{"compound": "MgF2(110)", "system": "ligand transfer F* + SOCl2 → Cl* + SOFCl, which hands Cl to a top Mg atom (originally bonded to 5 F), 1.58 nm² cell", "method": "r2SCAN+rVV10", "remark": "the product has a lower form", "Cl-Mg distance of the newly formed bond in the product [angstrom]": 2.44}